{"formula": "Li₄Ca₃Ge₂N₆", "sg": "C2/m", "xc": "DFT-r2SCAN", "energy above hull [meV/atom]": 0.0, "cohesive energy [eV/atom]": 4.07, "density [g/cm³]": 3.53}
{"formula": "Zr₂Co₁₂As₇", "sg": "P-6", "xc": "DFT-r2SCAN", "formation energy [eV per atom]": -0.34}
{"formula": "CaRuRhGe2", "sg": "I-4m2", "xc": "DFT-r2SCAN", "mean Bader basin volume (Ca) [Å³]": 13.5, "mean Bader basin volume (Ru) [Å³]": 19.9, "mean Bader basin volume (Rh) [Å³]": 19.9, "mean Bader basin volume (Ge) [Å³]": 18.2}
{"formula": "Mn₃Rh₃Pt₂", "sg": "Cmmm", "xc": "DFT-r2SCAN", "sizes of spin moments (with spin-orbit coupling, Mn) [μB]": 3.86}
{"formula": "Mg₃In", "sg": "Pmmm", "xc": "DFT-r2SCAN", "volume [Å³ per atom]": 22.6}
{"formula": "NbTe3O9", "sg": "Cc", "xc": "DFT-r2SCAN", "electrons per atom (filled shells, Nb 4d)": 2.5, "band centre from the valence band top (filled shells, Nb 4d) [eV]": -4.52, "electrons per atom (filled shells, Te 5s)": 1.3, "band centre from the valence band top (filled shells, Te 5s) [eV]": -8.82, "electrons per atom (filled shells, Te 5p)": 1.8, "band centre from the valence band top (filled shells, Te 5p) [eV]": -5.22}
{"formula": "Sr2GaSbS5", "sg": "Cmc21", "xc": "DFT-r2SCAN", "mean electron effective mass [electron masses]": 0.39}
{"formula": "Rb₄La₃PuO₈", "sg": "R-3m", "xc": "DFT-r2SCAN", "volume [Å³ per atom]": 19.4}
{"formula": "LaBiCu2O2Se2", "sg": "P4mm", "xc": "DFT-r2SCAN", "volume [Å³ per atom]": 17.8}
{"formula": "Hf6Fe16Si7", "sg": "Fm-3m", "xc": "DFT-r2SCAN", "net magnetic moment [μB per atom]": 0.00}
{"formula": "YNiAl₃", "sg": "Pnma", "xc": "DFT-r2SCAN", "electrons per atom (filled shells, Y 4d)": 2.2, "band centre from the Fermi level (filled shells, Y 4d) [eV]": -2.02, "electrons per atom (filled shells, Ni 3d)": 8.9, "band centre from the Fermi level (filled shells, Ni 3d) [eV]": -2.41, "electrons per atom (filled shells, Al 3p)": 2.3, "band centre from the Fermi level (filled shells, Al 3p) [eV]": -3.26}
{"formula": "YAsP₄", "sg": "P2₁/m", "xc": "DFT-r2SCAN", "shear modulus [GPa]": 44.4, "Young's modulus [GPa]": 110, "Poisson ratio": 0.24, "density [g/cm³]": 3.77, "hydrostatic bulk modulus [GPa]": 67.7, "universal anisotropy index": 0.29}